| Formula | Space group | Method | E_mix (ref. CaS and MgS, both Fm-3m) [meV atom⁻¹] |
|---|---|---|---|
| cubic CaMg3S4 | #221 | PET-MAD-S 1.6 (machine-learned potential) | 61.09 |